## Ta₃Pd₆Hg₂ (space group Immm, orthorhombic)
r2SCAN+rVV10 results
formation energy: -0.3 eV atom⁻¹

## LiZn₆IO₄F₁₂ (space group Pmmm, orthorhombic)
r2SCAN+rVV10 results
formation energy: -2.1 eV atom⁻¹

## K₂MgI₂Br₂ (space group I4/mmm, tetragonal)
r²SCAN results
formation energy: -1.7 eV atom⁻¹

## BaSrSc₆Ta₂Os₆Sb₂ (space group P4mm, tetragonal)
r²SCAN results
formation energy: -0.7 eV atom⁻¹

## ThAl2Si2 (space group P-3m1)
r²SCAN results
formation energy: -0.3 eV atom⁻¹

## Rh₂₀As₃P₈ (space group P4/mmm, tetragonal)
r²SCAN results
formation energy: -0.7 eV atom⁻¹

## Ni₉Au₂O₁₃ (space group Cm, monoclinic)
r²SCAN results
formation energy: -0.9 eV atom⁻¹

## Bi3SbTe6 (space group R-3m)
r2SCAN+D4 results
formation energy: -0.2 eV atom⁻¹

## V₅O₁₂ (space group C2, monoclinic)
r2SCAN+U results
formation energy: -2.3 eV atom⁻¹

## Ag₃VTe₄ (space group P4̄3m, cubic)
r2SCAN+rVV10 results
formation energy: -0.1 eV atom⁻¹

## Zr₂Ge₂SbTe (space group Pmma, orthorhombic)
r²SCAN results
formation energy: -0.8 eV atom⁻¹

## AcAg₃₅ (space group P6̄m2, hexagonal)
r²SCAN results
formation energy: 0.0 eV atom⁻¹

## MoPoTe (space group P6₃mc, hexagonal)
optB86b-vdW results
formation energy: -0.1 eV atom⁻¹

## Nd₃WO₆(BO₃) (space group P6₃, hexagonal)
r²SCAN results
formation energy: -3.3 eV atom⁻¹

## PdGeO₃ (space group Pmma, orthorhombic)
r²SCAN results
formation energy: -1.2 eV atom⁻¹

## CsKBa4O5 (space group P2/m)
r2SCAN+rVV10 results
formation energy: -2.4 eV atom⁻¹

## Mg₂RhV₃O₈ (space group R3̄m, rhombohedral)
r²SCAN results
formation energy: -2.4 eV atom⁻¹

## Mg₂SnO₄ (space group P4₁22, tetragonal)
r2SCAN+rVV10 results
formation energy: -2.6 eV atom⁻¹

## GaMo3Te3 (space group P63/m)
r2SCAN+rVV10 results
formation energy: -0.2 eV atom⁻¹

## Ni₇Pt₄Te (space group Immm, orthorhombic)
r²SCAN results
formation energy: -0.1 eV atom⁻¹

## Ti₂GeO₆ (space group Pbcn, orthorhombic)
r²SCAN results
formation energy: -2.8 eV atom⁻¹

## Zn2TiSnN4 (space group Pmn21)
r²SCAN results
formation energy: -0.6 eV atom⁻¹

## CuAu-type AgInS₂
r2SCAN+rVV10 results
formation energy: -0.5 eV atom⁻¹

## CsTlTe₂ (space group I4/mcm, tetragonal)
r2SCAN+rVV10 results
formation energy: -0.7 eV atom⁻¹

## Cs2PtBr2Cl4 (space group I4/mmm)
HSEsol results
formation energy: -1.4 eV atom⁻¹

## Cu4Te3S (space group I-42m)
r2SCAN+rVV10 results
formation energy: -0.1 eV atom⁻¹

## La₁₅ReO₁₆Se₄S₈ (space group Pmm2, orthorhombic)
r²SCAN results
formation energy: -3.0 eV atom⁻¹

## Pt2Sn3 (space group P63/mmc)
r²SCAN results
formation energy: -0.5 eV atom⁻¹

## SnGeF₄ (space group Cmce, orthorhombic)
r2SCAN+rVV10 results
formation energy: -2.3 eV atom⁻¹

## Ba₂Zn₇(AsO₄)₆ (space group P3̄, trigonal)
r²SCAN results
formation energy: -1.7 eV atom⁻¹

## Hf₂N₂Te (space group P6₃/mmc, hexagonal)
r²SCAN results
formation energy: -1.3 eV atom⁻¹

## Hf₆W₃Mo₂Re₆Zn (space group C2, monoclinic)
r²SCAN results
formation energy: -0.3 eV atom⁻¹